DFT results

Task: estimate the r²SCAN+D3(BJ)-ATM result for the (010) surface of Zr5CN4 (Immm) (4.6 Å film) (remark: doubtful).
Answer: density of electronic states g(E) within roughly 0.2 eV on either side of the Fermi level 0.534 states/eV per atom

Task: estimate the r²SCAN result for a neutral O vacancy defect (Vac_O) in Ge3 O1 Ti5 (P6₃/mcm, No. 193) (36-site supercell).
Answer: density of electronic states g(E) within roughly 0.4 eV on either side of the Fermi level 0.557 states/eV per atom

Task: estimate the r²SCAN result for Au replacing Zn (Au_Zn) in Cu1 Pt9 Zn2 (P4/mmm, No. 123) (x_Au = 25%).
Answer: density of electronic states g(E) within roughly 0.4 eV on either side of the Fermi level 0.785 states/eV per atom

Task: estimate the PBEsol result for Ba1 I6 In2 Sr1 (R3, No. 146).
Answer: direction-averaged optical dielectric constant 4.436 and orientationally averaged refractive index in the long-wavelength limit 2.106

Task: estimate the HSE06 result for the (100) surface plane of C4 Ta2 W1 Zr1 (I4̄m2, No. 119) (slab thickness = 8.9 Å).
Answer: density of electronic states g(E) within roughly 0.2 eV on either side of the Fermi level 0.320 states/eV per atom

Q: What does HSE06 give for the (100) surface plane of orthorhombic lithium thioindate (slab thickness = 13.8 Å)?
A: The E_vac − E_VBM is 6.61 eV.

Task: estimate the PET-MAD-S 1.6 (machine-learned potential) result for Hf1 Ir3 (Pm3̄m, No. 221).
Answer: longitudinal sound velocity v_l (polycrystalline) 4.902 km s⁻¹, polycrystalline transverse sound velocity 2.969 km s⁻¹ and elastic Debye temperature θ_D 393.0 K

Task: estimate the r²SCAN result for the (101) surface plane of Ga3 Nb4 V1 (I4/mcm, No. 140) (slab thickness = 8.9 Å).
Answer: average distance from each atom to its closest neighbor 2.606 angstrom, slab thickness between the outermost nuclei 7.573 angstrom and minimum interatomic distance 2.315 angstrom

Q: What does mTASK give for the (001) surface plane of Fe3 Pd1 Pt2 (P2/m, No. 10) (slab thickness = 6.5 Å)?
A: The magnetization M is 1.91 μ_B/atom.

Task: estimate the DD-r²SCANH result for Cd4 S1 Se2 Te1 (Amm2, No. 38).
Answer: theoretical largest energy gap near the Fermi level 1.363 eV and theoretical occupied-unoccupied gap 1.363 eV

Q: What does HISS+SOC give for the (001) surface plane of Mo1 N3 Y1 (C2/c, No. 15) (slab thickness = 8.6 Å)?
A: The theoretical energy gap is 2.72 eV.

Q: What does r²SCAN-L give for a neutral Nb vacancy defect (Vac_Nb) (site 1 of 4) in As3 Nb7 P5 Ta1 (C2, No. 5) (pure-element reservoirs, 32-atom supercell) (remark: doubtful: it includes the strain energy of another functional's geometry)?
A: The energy of formation is 3.88 eV.

Q: What does HISS give for the (110) surface plane of Sc4 Zn1 Zr1 (P4/mmm, No. 123) (slab thickness = 9.1 Å) (remark: doubtful: it includes the strain energy of another functional's geometry)?
A: The surface energy σ is 1.28 J m⁻².

Task: estimate the TPSS result for a neutral Al vacancy defect (Vac_Al) (site 1 of 6) in Al6 As1 Sb5 (Cm, No. 8) (pure-element reservoirs, 48-atom supercell) (remark: doubtful: it includes the strain energy of another functional's geometry).
Answer: energy of formation 2.30 eV

Q: What does r²SCAN+D3(BJ) give for the (110) surface of BeHgS2 (I-42d) (7.7 Å film) (remark: doubtful: it includes the strain energy of another functional's geometry)?
A: The surface energy σ is 0.56 J m⁻².

Task: estimate the r²SCAN result for the (010) surface plane of Br5 Sb1 Sr4 (C2/m, No. 12) (slab thickness = 6.9 Å).
Answer: surface energy σ 0.45 J m⁻²